Relaxed structures from a DFT study of the reaction Al(CH3)3(g) → Al(CH3)2* + CH3* (dissociative adsorption) at the two atoms of one dimer (bare As and bare As) on clean InAs(001)-β2(2×4)

They can include metastable forms and reference structures, such as a clean host or a free molecule. Learned potentials proposed many of the starting structures, and made any amorphous part.

A slab (AlAs56C3H33In44), relaxed in r2SCAN+rVV10 with the first 56 atoms held:
137
Lattice="17.2042 0 0 0 17.2042 0 0 0 27.5" pbc="T T F"
H 0.987 0 6
H 3.314 0 6
H 7.615 0 6
H 9.589 0 6
H 11.916 0 6
H 16.217 0 6
H 3.314 4.301 6
H 5.288 4.301 6
H 7.615 4.301 6
H 11.916 4.301 6
H 13.89 4.301 6
H 16.217 4.301 6
H 0.987 8.602 6
H 3.314 8.602 6
H 7.615 8.602 6
H 9.589 8.602 6
H 11.916 8.602 6
H 16.217 8.602 6
H 3.314 12.903 6
H 5.288 12.903 6
H 7.615 12.903 6
H 11.916 12.903 6
H 13.89 12.903 6
H 16.217 12.903 6
As 2.15 0 6.994
As 6.452 0 6.994
As 10.753 0 6.994
As 15.054 0 6.994
As 2.15 4.301 6.994
As 6.452 4.301 6.994
As 10.753 4.301 6.994
As 15.054 4.301 6.994
As 2.15 8.602 6.994
As 6.452 8.602 6.994
As 10.753 8.602 6.994
As 15.054 8.602 6.994
As 2.15 12.903 6.994
As 6.452 12.903 6.994
As 10.753 12.903 6.994
As 15.054 12.903 6.994
In 2.15 2.15 8.514
In 6.452 2.15 8.514
In 10.753 2.15 8.514
In 15.054 2.15 8.514
In 2.15 6.452 8.514
In 6.452 6.452 8.514
In 10.753 6.452 8.514
In 15.054 6.452 8.514
In 2.15 10.753 8.514
In 6.452 10.753 8.514
In 10.753 10.753 8.514
In 15.054 10.753 8.514
In 2.15 15.054 8.514
In 6.452 15.054 8.514
In 10.753 15.054 8.514
In 15.054 15.054 8.514
As 12.896 2.103 9.97
As 4.324 2.172 10.023
As 8.621 2.245 10.019
As 0.049 2.254 9.964
As 8.622 6.342 10.024
As 4.325 6.424 10.028
As 12.897 10.709 9.967
As 4.323 10.788 10.021
As 0.049 10.858 9.963
As 8.622 10.85 10.021
As 4.327 15.03 10.031
As 8.621 14.952 10.027
As 12.969 6.441 10.14
As 17.192 6.413 10.128
As 12.969 15.046 10.139
As 17.193 15.019 10.129
In 8.693 -0.001 11.376
In 8.699 8.595 11.36
In 4.391 0.002 11.473
In 16.983 0.126 11.476
In 4.377 8.61 11.454
In 16.98 8.727 11.469
In 13.325 0.073 11.566
In 13.171 4.172 11.597
In 4.429 4.293 11.624
In 13.336 8.677 11.556
In 13.168 12.778 11.596
In 4.432 12.905 11.632
In 17.137 4.227 11.701
In 8.669 4.289 11.701
In 17.138 12.833 11.698
In 8.671 12.898 11.703
As 2.099 0.015 12.845
As 10.945 0.004 12.813
As 2.093 8.617 12.836
As 6.561 8.615 12.839
As 10.954 8.601 12.799
As 6.568 0.029 12.871
As 2.253 4.295 13.205
As 10.88 4.252 13.211
As 2.252 12.908 13.205
As 10.886 12.882 13.207
As 15.178 0.911 13.262
As 15.122 3.413 13.257
As 6.527 4.279 13.311
As 15.179 9.516 13.26
As 15.122 12.018 13.252
As 6.532 12.903 13.323
In 2.903 1.99 14.348
In 2.872 6.618 14.319
In 10.262 6.576 14.287
In 2.891 10.597 14.332
In 10.203 10.58 14.323
In 2.898 15.224 14.323
In 10.205 15.198 14.302
In 10.193 1.963 14.375
In 6.472 6.671 14.599
In 6.553 15.299 14.647
In 6.562 1.917 14.718
In 6.545 10.511 14.655
As 8.597 7.4 16.09
As 4.439 7.36 16.24
As 4.456 9.842 16.247
As 8.656 15.901 16.244
As 4.462 15.958 16.246
As 4.457 1.239 16.275
As 8.649 1.175 16.295
H 7.689 4.184 16.314
As 8.646 9.861 16.263
H 10.748 4.572 16.811
C 7.402 4.481 17.332
H 6.401 4.923 17.284
C 10.638 5.041 17.797
H 7.319 3.557 17.916
H 11.385 5.837 17.866
Al 8.79 5.676 18.111
H 10.924 4.276 18.529
H 7.36 7.198 19.624
C 8.347 6.733 19.703
H 9.07 7.532 19.888
H 8.332 6.106 20.601

A slab (AlAs56C3H33In44), relaxed in r2SCAN+rVV10 with the first 56 atoms held:
137
Lattice="17.2042 0 0 0 17.2042 0 0 0 27.5" pbc="T T F"
H 0.987 0 6
H 3.314 0 6
H 7.615 0 6
H 9.589 0 6
H 11.916 0 6
H 16.217 0 6
H 3.314 4.301 6
H 5.288 4.301 6
H 7.615 4.301 6
H 11.916 4.301 6
H 13.89 4.301 6
H 16.217 4.301 6
H 0.987 8.602 6
H 3.314 8.602 6
H 7.615 8.602 6
H 9.589 8.602 6
H 11.916 8.602 6
H 16.217 8.602 6
H 3.314 12.903 6
H 5.288 12.903 6
H 7.615 12.903 6
H 11.916 12.903 6
H 13.89 12.903 6
H 16.217 12.903 6
As 2.15 0 6.994
As 6.452 0 6.994
As 10.753 0 6.994
As 15.054 0 6.994
As 2.15 4.301 6.994
As 6.452 4.301 6.994
As 10.753 4.301 6.994
As 15.054 4.301 6.994
As 2.15 8.602 6.994
As 6.452 8.602 6.994
As 10.753 8.602 6.994
As 15.054 8.602 6.994
As 2.15 12.903 6.994
As 6.452 12.903 6.994
As 10.753 12.903 6.994
As 15.054 12.903 6.994
In 2.15 2.15 8.514
In 6.452 2.15 8.514
In 10.753 2.15 8.514
In 15.054 2.15 8.514
In 2.15 6.452 8.514
In 6.452 6.452 8.514
In 10.753 6.452 8.514
In 15.054 6.452 8.514
In 2.15 10.753 8.514
In 6.452 10.753 8.514
In 10.753 10.753 8.514
In 15.054 10.753 8.514
In 2.15 15.054 8.514
In 6.452 15.054 8.514
In 10.753 15.054 8.514
In 15.054 15.054 8.514
As 12.897 2.107 9.969
As 4.325 2.176 10.027
As 0.048 2.253 9.964
As 8.619 2.252 10.017
As 8.62 6.344 10.02
As 4.327 6.421 10.031
As 12.899 10.713 9.967
As 4.326 10.779 10.027
As 8.619 10.849 10.021
As 0.048 10.857 9.963
As 4.326 15.026 10.03
As 8.621 14.951 10.025
As 12.97 6.444 10.141
As 17.192 6.415 10.128
As 12.971 15.049 10.137
As 17.192 15.018 10.13
In 8.702 0.003 11.362
In 8.712 8.592 11.36
In 4.387 0 11.467
In 16.977 0.126 11.475
In 4.391 8.602 11.464
In 16.975 8.727 11.47
In 13.328 0.076 11.562
In 13.142 4.173 11.605
In 4.427 4.295 11.634
In 13.33 8.683 11.56
In 13.17 12.784 11.593
In 4.432 12.901 11.633
In 17.128 4.228 11.696
In 8.683 4.298 11.699
In 17.136 12.831 11.699
In 8.677 12.898 11.7
As 2.096 0.009 12.84
As 10.948 0.008 12.806
As 2.094 8.618 12.83
As 10.95 8.627 12.783
As 6.571 0.002 12.854
As 6.579 8.606 12.853
As 2.244 4.291 13.204
As 10.864 4.283 13.2
As 2.252 12.901 13.206
As 10.89 12.906 13.207
As 15.176 0.919 13.265
As 15.114 3.422 13.252
As 6.539 4.268 13.318
As 15.178 9.514 13.265
As 15.121 12.018 13.253
As 6.535 12.898 13.322
In 2.899 1.984 14.34
In 10.207 1.986 14.341
In 2.861 6.616 14.309
In 2.896 10.591 14.334
In 10.213 10.603 14.314
In 2.895 15.219 14.318
In 10.197 15.218 14.304
In 10.424 6.634 14.375
In 6.472 6.654 14.598
In 6.551 15.289 14.649
In 6.566 1.889 14.683
In 6.551 10.512 14.66
H 12.789 6.265 15.042
C 12.356 6.748 15.926
H 12.694 7.786 15.929
As 8.573 7.414 16.128
As 4.433 7.344 16.23
As 4.46 9.828 16.247
As 8.646 15.936 16.244
As 4.458 15.953 16.242
As 4.461 1.232 16.258
As 8.662 1.213 16.272
As 8.657 9.88 16.251
H 9.739 4.228 16.61
H 12.893 6.229 16.736
Al 10.736 6.522 17.27
C 10.283 4.622 17.475
H 11.173 3.996 17.6
H 9.641 4.453 18.344
H 11.327 8.787 18.333
C 11.147 7.776 18.707
H 12.045 7.468 19.254
H 10.33 7.841 19.43

A slab (AlAs56C3H33In44), relaxed in r2SCAN+rVV10 with the first 56 atoms held:
137
Lattice="17.2042 0 0 0 17.2042 0 0 0 27.5" pbc="T T F"
H 0.987 0 6
H 3.314 0 6
H 7.615 0 6
H 9.589 0 6
H 11.916 0 6
H 16.217 0 6
H 3.314 4.301 6
H 5.288 4.301 6
H 7.615 4.301 6
H 11.916 4.301 6
H 13.89 4.301 6
H 16.217 4.301 6
H 0.987 8.602 6
H 3.314 8.602 6
H 7.615 8.602 6
H 9.589 8.602 6
H 11.916 8.602 6
H 16.217 8.602 6
H 3.314 12.903 6
H 5.288 12.903 6
H 7.615 12.903 6
H 11.916 12.903 6
H 13.89 12.903 6
H 16.217 12.903 6
As 2.15 0 6.994
As 6.452 0 6.994
As 10.753 0 6.994
As 15.054 0 6.994
As 2.15 4.301 6.994
As 6.452 4.301 6.994
As 10.753 4.301 6.994
As 15.054 4.301 6.994
As 2.15 8.602 6.994
As 6.452 8.602 6.994
As 10.753 8.602 6.994
As 15.054 8.602 6.994
As 2.15 12.903 6.994
As 6.452 12.903 6.994
As 10.753 12.903 6.994
As 15.054 12.903 6.994
In 2.15 2.15 8.514
In 6.452 2.15 8.514
In 10.753 2.15 8.514
In 15.054 2.15 8.514
In 2.15 6.452 8.514
In 6.452 6.452 8.514
In 10.753 6.452 8.514
In 15.054 6.452 8.514
In 2.15 10.753 8.514
In 6.452 10.753 8.514
In 10.753 10.753 8.514
In 15.054 10.753 8.514
In 2.15 15.054 8.514
In 6.452 15.054 8.514
In 10.753 15.054 8.514
In 15.054 15.054 8.514
As 12.895 2.107 9.971
As 4.326 2.179 10.027
As 0.049 2.253 9.964
As 8.621 2.253 10.024
As 8.622 6.338 10.027
As 4.327 6.417 10.031
As 12.897 10.709 9.965
As 4.323 10.78 10.02
As 8.62 10.85 10.02
As 0.049 10.857 9.963
As 4.325 15.032 10.027
As 8.621 14.957 10.024
As 12.969 6.441 10.14
As 17.193 6.414 10.129
As 17.193 15.017 10.128
As 12.969 15.051 10.137
In 8.699 0.003 11.373
In 8.695 8.594 11.357
In 4.386 0.004 11.468
In 16.979 0.124 11.473
In 4.377 8.603 11.455
In 16.978 8.727 11.469
In 13.32 0.076 11.568
In 13.169 4.173 11.602
In 4.438 4.295 11.641
In 13.337 8.677 11.553
In 13.171 12.782 11.587
In 4.422 12.903 11.621
In 17.137 4.227 11.698
In 8.678 4.292 11.717
In 17.135 12.832 11.698
In 8.67 12.901 11.695
As 2.095 0.012 12.84
As 10.942 0.019 12.82
As 2.091 8.615 12.836
As 6.56 8.606 12.844
As 10.954 8.61 12.79
As 6.566 0.007 12.861
As 2.252 4.294 13.206
As 10.887 4.258 13.238
As 15.119 12.019 13.249
As 2.25 12.903 13.203
As 10.891 12.895 13.187
As 15.177 0.911 13.262
As 15.124 3.413 13.256
As 6.539 4.277 13.341
As 15.177 9.517 13.259
As 6.522 12.898 13.304
In 2.899 1.986 14.343
In 2.87 6.618 14.319
In 10.259 6.596 14.289
In 2.891 10.593 14.334
In 10.211 10.601 14.303
In 2.893 15.221 14.318
In 10.202 15.201 14.292
In 10.175 1.967 14.396
In 6.475 6.68 14.621
In 6.537 10.52 14.643
In 6.542 15.278 14.64
In 6.569 1.884 14.705
As 8.608 7.454 16.093
As 4.431 7.357 16.249
As 4.459 9.84 16.248
As 8.644 9.913 16.238
As 8.64 15.86 16.232
As 4.457 15.951 16.241
As 8.64 1.138 16.307
As 4.456 1.231 16.264
H 8.084 4.273 16.709
H 9.859 4.253 16.727
C 8.967 4.394 17.349
H 8.948 3.569 18.07
H 11.542 6.594 18.17
Al 8.994 6.131 18.327
H 6.459 6.339 18.828
C 10.761 6.771 18.917
H 10.762 7.842 19.14
C 7.382 6.593 19.356
H 7.334 7.658 19.601
H 11.081 6.262 19.832
H 7.36 6.051 20.309

A slab (AlAs56C3H33In44), relaxed in r2SCAN+rVV10 with the first 56 atoms held:
137
Lattice="17.2042 0 0 0 17.2042 0 0 0 27.5" pbc="T T F"
H 0.987 0 6
H 3.314 0 6
H 7.615 0 6
H 9.589 0 6
H 11.916 0 6
H 16.217 0 6
H 3.314 4.301 6
H 5.288 4.301 6
H 7.615 4.301 6
H 11.916 4.301 6
H 13.89 4.301 6
H 16.217 4.301 6
H 0.987 8.602 6
H 3.314 8.602 6
H 7.615 8.602 6
H 9.589 8.602 6
H 11.916 8.602 6
H 16.217 8.602 6
H 3.314 12.903 6
H 5.288 12.903 6
H 7.615 12.903 6
H 11.916 12.903 6
H 13.89 12.903 6
H 16.217 12.903 6
As 2.15 0 6.994
As 6.452 0 6.994
As 10.753 0 6.994
As 15.054 0 6.994
As 2.15 4.301 6.994
As 6.452 4.301 6.994
As 10.753 4.301 6.994
As 15.054 4.301 6.994
As 2.15 8.602 6.994
As 6.452 8.602 6.994
As 10.753 8.602 6.994
As 15.054 8.602 6.994
As 2.15 12.903 6.994
As 6.452 12.903 6.994
As 10.753 12.903 6.994
As 15.054 12.903 6.994
In 2.15 2.15 8.514
In 6.452 2.15 8.514
In 10.753 2.15 8.514
In 15.054 2.15 8.514
In 2.15 6.452 8.514
In 6.452 6.452 8.514
In 10.753 6.452 8.514
In 15.054 6.452 8.514
In 2.15 10.753 8.514
In 6.452 10.753 8.514
In 10.753 10.753 8.514
In 15.054 10.753 8.514
In 2.15 15.054 8.514
In 6.452 15.054 8.514
In 10.753 15.054 8.514
In 15.054 15.054 8.514
As 4.321 2.142 10.015
As 12.899 2.113 9.965
As 0.052 2.238 9.968
As 8.62 2.238 10.008
As 4.32 6.408 10.026
As 8.627 6.39 10.039
As 12.891 10.714 9.99
As 0.052 10.834 9.975
As 4.315 10.796 10.015
As 8.628 10.877 10.016
As 8.622 14.917 10.03
As 4.323 15.02 10.026
As 17.195 6.417 10.137
As 12.967 6.459 10.139
As 12.971 15.038 10.129
As 17.194 15.004 10.134
In 8.705 17.181 11.338
In 4.336 8.607 11.419
In 8.831 8.656 11.387
In 13.327 0.068 11.536
In 16.972 0.108 11.477
In 16.901 8.717 11.491
In 4.385 17.184 11.477
In 13.176 4.19 11.572
In 4.425 4.26 11.592
In 13.185 8.671 11.627
In 4.436 12.906 11.636
In 17.108 4.223 11.683
In 8.7 4.297 11.651
In 13.038 12.796 11.661
In 17.08 12.813 11.702
In 8.782 12.874 11.754
As 6.571 8.715 12.714
As 6.577 0.004 12.845
As 10.951 0.04 12.772
As 2.078 8.612 12.869
As 2.096 17.182 12.854
As 10.913 8.801 13.022
As 2.259 4.226 13.197
As 10.882 4.246 13.209
As 2.242 12.891 13.203
As 15.166 0.909 13.253
As 15.111 3.411 13.25
As 6.54 4.231 13.25
As 15.119 9.511 13.278
As 15.074 12.018 13.257
As 10.887 12.799 13.334
As 6.556 12.931 13.289
In 2.87 6.552 14.232
In 10.276 6.595 14.187
In 10.278 15.182 14.207
In 10.182 1.956 14.34
In 6.529 6.692 14.3
In 2.892 10.603 14.34
In 2.916 15.191 14.33
In 2.921 1.931 14.361
In 6.528 10.558 14.572
In 6.589 15.295 14.647
In 6.571 1.869 14.693
In 11.509 10.599 15.18
As 8.752 9.76 15.854
As 8.553 7.306 16.069
As 4.51 7.41 16.076
As 4.502 9.87 16.236
As 4.487 15.924 16.247
As 8.724 15.906 16.178
As 4.481 1.205 16.284
As 8.663 1.18 16.276
H 5.692 4.25 16.599
H 7.415 4.166 16.971
C 6.459 4.579 17.307
Al 6.506 6.533 17.489
C 8.377 10.256 17.729
H 8.544 11.332 17.805
H 7.351 10.028 18.007
H 6.226 4.113 18.27
H 9.068 9.735 18.389
H 6.063 8.531 19.075
C 6.447 7.515 19.175
H 7.429 7.571 19.652
H 5.776 6.981 19.855

A slab (AlAs56C3H33In44), relaxed in r2SCAN+rVV10 with the first 56 atoms held:
137
Lattice="17.2042 0 0 0 17.2042 0 0 0 27.5" pbc="T T F"
H 0.987 0 6
H 3.314 0 6
H 7.615 0 6
H 9.589 0 6
H 11.916 0 6
H 16.217 0 6
H 3.314 4.301 6
H 5.288 4.301 6
H 7.615 4.301 6
H 11.916 4.301 6
H 13.89 4.301 6
H 16.217 4.301 6
H 0.987 8.602 6
H 3.314 8.602 6
H 7.615 8.602 6
H 9.589 8.602 6
H 11.916 8.602 6
H 16.217 8.602 6
H 3.314 12.903 6
H 5.288 12.903 6
H 7.615 12.903 6
H 11.916 12.903 6
H 13.89 12.903 6
H 16.217 12.903 6
As 2.15 0 6.994
As 6.452 0 6.994
As 10.753 0 6.994
As 15.054 0 6.994
As 2.15 4.301 6.994
As 6.452 4.301 6.994
As 10.753 4.301 6.994
As 15.054 4.301 6.994
As 2.15 8.602 6.994
As 6.452 8.602 6.994
As 10.753 8.602 6.994
As 15.054 8.602 6.994
As 2.15 12.903 6.994
As 6.452 12.903 6.994
As 10.753 12.903 6.994
As 15.054 12.903 6.994
In 2.15 2.15 8.514
In 6.452 2.15 8.514
In 10.753 2.15 8.514
In 15.054 2.15 8.514
In 2.15 6.452 8.514
In 6.452 6.452 8.514
In 10.753 6.452 8.514
In 15.054 6.452 8.514
In 2.15 10.753 8.514
In 6.452 10.753 8.514
In 10.753 10.753 8.514
In 15.054 10.753 8.514
In 2.15 15.054 8.514
In 6.452 15.054 8.514
In 10.753 15.054 8.514
In 15.054 15.054 8.514
As 12.898 2.116 9.967
As 4.323 2.183 10.023
As 0.051 2.259 9.966
As 8.622 2.285 10.027
As 8.628 6.326 10.019
As 4.316 6.407 10.018
As 12.893 10.701 9.972
As 0.052 10.847 9.973
As 4.32 10.795 10.023
As 8.626 10.814 10.036
As 8.62 14.965 10.012
As 4.321 15.062 10.018
As 17.197 6.422 10.137
As 12.973 15.049 10.13
As 17.195 15.027 10.133
As 12.967 6.444 10.157
In 8.707 0.023 11.34
In 8.833 8.549 11.385
In 4.342 8.598 11.419
In 4.385 0.022 11.477
In 13.332 0.078 11.547
In 16.966 0.136 11.479
In 16.917 8.724 11.481
In 4.438 4.293 11.636
In 13.177 8.693 11.629
In 13.175 12.783 11.572
In 4.42 12.94 11.591
In 13.039 4.156 11.662
In 17.088 4.234 11.701
In 17.1 12.835 11.686
In 8.699 12.903 11.653
In 8.783 4.323 11.753
As 6.575 8.488 12.717
As 6.578 17.198 12.846
As 10.952 17.162 12.776
As 2.095 0.04 12.852
As 2.083 8.611 12.867
As 10.918 8.402 13.017
As 2.246 4.308 13.204
As 10.883 12.938 13.209
As 2.252 12.976 13.195
As 6.535 12.968 13.25
As 15.167 0.916 13.268
As 15.091 3.417 13.251
As 6.558 4.265 13.289
As 10.893 4.375 13.326
As 15.13 9.516 13.263
As 15.104 12.018 13.257
In 10.273 2.005 14.23
In 10.279 10.598 14.204
In 2.916 2.014 14.347
In 2.891 6.605 14.322
In 6.528 10.509 14.306
In 2.866 10.66 14.251
In 10.176 15.235 14.327
In 2.915 15.278 14.343
In 6.522 6.638 14.567
In 6.587 1.902 14.653
In 6.562 15.327 14.69
In 11.483 6.592 15.17
As 8.742 7.428 15.857
As 4.512 9.789 16.083
As 8.55 9.88 16.074
As 8.716 1.275 16.191
As 4.494 7.328 16.228
As 4.491 1.271 16.258
As 4.472 15.994 16.278
As 8.658 16.001 16.272
H 5.613 12.964 16.752
H 7.378 12.99 16.775
C 6.494 12.614 17.3
Al 6.512 10.659 17.496
C 8.37 6.929 17.732
H 8.539 5.854 17.809
H 7.344 7.157 18.01
H 6.473 13.096 18.282
H 9.061 7.452 18.391
H 6.062 8.673 19.096
C 6.449 9.688 19.187
H 7.432 9.634 19.661
H 5.781 10.229 19.866

A slab (AlAs56C3H33In44), relaxed in r2SCAN+rVV10 with the first 56 atoms held:
137
Lattice="17.2042 0 0 0 17.2042 0 0 0 27.5" pbc="T T F"
H 0.987 0 6
H 3.314 0 6
H 7.615 0 6
H 9.589 0 6
H 11.916 0 6
H 16.217 0 6
H 3.314 4.301 6
H 5.288 4.301 6
H 7.615 4.301 6
H 11.916 4.301 6
H 13.89 4.301 6
H 16.217 4.301 6
H 0.987 8.602 6
H 3.314 8.602 6
H 7.615 8.602 6
H 9.589 8.602 6
H 11.916 8.602 6
H 16.217 8.602 6
H 3.314 12.903 6
H 5.288 12.903 6
H 7.615 12.903 6
H 11.916 12.903 6
H 13.89 12.903 6
H 16.217 12.903 6
As 2.15 0 6.994
As 6.452 0 6.994
As 10.753 0 6.994
As 15.054 0 6.994
As 2.15 4.301 6.994
As 6.452 4.301 6.994
As 10.753 4.301 6.994
As 15.054 4.301 6.994
As 2.15 8.602 6.994
As 6.452 8.602 6.994
As 10.753 8.602 6.994
As 15.054 8.602 6.994
As 2.15 12.903 6.994
As 6.452 12.903 6.994
As 10.753 12.903 6.994
As 15.054 12.903 6.994
In 2.15 2.15 8.514
In 6.452 2.15 8.514
In 10.753 2.15 8.514
In 15.054 2.15 8.514
In 2.15 6.452 8.514
In 6.452 6.452 8.514
In 10.753 6.452 8.514
In 15.054 6.452 8.514
In 2.15 10.753 8.514
In 6.452 10.753 8.514
In 10.753 10.753 8.514
In 15.054 10.753 8.514
In 2.15 15.054 8.514
In 6.452 15.054 8.514
In 10.753 15.054 8.514
In 15.054 15.054 8.514
As 12.903 2.059 9.951
As 4.327 2.211 10.029
As 8.619 2.214 10.009
As 0.053 2.264 9.966
As 8.623 6.317 10.01
As 4.326 6.434 10.031
As 12.889 10.716 9.985
As 4.324 10.781 10.029
As 0.048 10.854 9.972
As 8.623 10.852 10.024
As 8.626 14.922 10.017
As 4.313 15.088 10.001
As 17.197 6.426 10.14
As 12.967 15.009 10.149
As 17.193 15.012 10.133
As 12.959 6.466 10.156
In 8.735 8.573 11.324
In 8.707 17.168 11.355
In 4.382 0.039 11.468
In 16.984 0.126 11.465
In 13.232 4.149 11.511
In 4.398 8.604 11.477
In 16.966 8.735 11.496
In 13.335 0.039 11.559
In 4.452 4.323 11.646
In 13.232 8.705 11.629
In 4.372 12.958 11.561
In 17.167 4.239 11.707
In 8.671 4.256 11.671
In 13.07 12.756 11.686
In 17.097 12.826 11.71
In 8.719 12.894 11.727
As 2.096 0.047 12.844
As 6.574 0.049 12.839
As 6.615 8.607 12.832
As 10.953 17.12 12.795
As 2.113 8.67 12.883
As 10.835 8.71 12.946
As 10.954 4.096 13.067
As 15.133 3.414 13.232
As 2.282 4.349 13.238
As 2.243 12.931 13.204
As 6.47 13.025 13.188
As 15.182 0.911 13.252
As 6.569 4.317 13.336
As 15.153 9.506 13.284
As 15.098 12.006 13.282
As 10.823 12.729 13.372
In 10.441 6.416 14.077
In 10.216 1.881 14.322
In 2.913 2.021 14.342
In 2.975 6.681 14.324
In 3.038 10.658 14.311
In 10.193 15.117 14.286
In 2.902 15.249 14.308
In 6.701 10.675 14.478
In 9.551 10.504 14.557
In 6.54 15.333 14.62
In 6.574 1.925 14.666
In 6.608 6.724 14.652
H 12.228 8.281 15.793
As 8.897 6.688 16.137
As 4.576 7.452 16.239
As 4.71 9.933 16.182
As 8.645 15.924 16.215
As 4.462 15.981 16.234
As 8.658 1.203 16.259
As 4.477 1.262 16.253
C 11.821 8.262 16.805
As 9.939 8.884 16.804
H 11.892 7.261 17.228
H 12.392 8.954 17.425
H 6.644 8.672 18.396
Al 8.914 7.474 18.607
C 7.108 7.992 19.113
H 10.946 5.981 19.168
H 6.45 7.124 19.211
C 10.22 6.567 19.735
H 7.122 8.498 20.084
H 10.78 7.281 20.345
H 9.715 5.883 20.423
